TiN (100), bare, reaction [C5H7O2]* + Ru(EtCp)(NC4H4) → EtCp* + [C5H7O2]Ru(NC4H4)* (Ru(EtCp)(NC4H4) = (ethylcyclopentadienyl)(pyrrolyl)ruthenium) at a full inhibitor layer of acetylacetone (enol) (bound by Hacac → C5H7O2* + ½ H2; 3.4 per nm²), supercell area 1.78 nm², p_gas = 10 Pa by transition-state theory on r2SCAN+rVV10 (remark: not checked against measurements; from a constrained structure, not a true saddle; its electronic state is in doubt; with estimated vibrations) -> log10 of the prefactor of the reaction from the adsorbed state in s⁻¹ (250 °C) 13.1, log10 of the rate constant of the reaction from the adsorbed state in s⁻¹ (250 °C) -51.7